PBEsol on HSE06 geometries run on cubic In2O3, aluminum at the indium position complexed with nitrogen at the oxygen position, charge 0, spin 1/2, on the In site with 6 O at a mean 2.18 Å, about C1 symmetry, nucleus: O with 1 Al at 2.01 Å and 3 In at 2.21 to 2.26 Å, 2.68 Å from the atom with the most spin finished: isotropic ¹⁷O hyperfine constant A_iso = -15.5 MHz, anisotropic part b of the ¹⁷O hyperfine interaction (A∥ = a_iso + 2b) = -13.3 MHz, ¹⁷O nuclear quadrupole coupling e²Qq/h = 2.11 MHz, spin density integrated over the atom's Voronoi cell = 0.082 electrons
DFT (r2SCAN) run on ZnO (space group P63mc), wurtzite structure, in uniaxial strain normal to (0001), lateral lattice held finished: relative change in volume ΔV/V0 under 1.2% tensile strain = 1.2 %, relative change in volume ΔV/V0 under 3% tensile strain = 3.0 %, relative change in volume ΔV/V0 under 6% tensile strain = 6.0 %, relative change in volume ΔV/V0 under 9% tensile strain = 9.0 %, relative change in volume ΔV/V0 under 12% tensile strain = 12.0 %, relative change in volume ΔV/V0 under 13.5% tensile strain = 13.5 %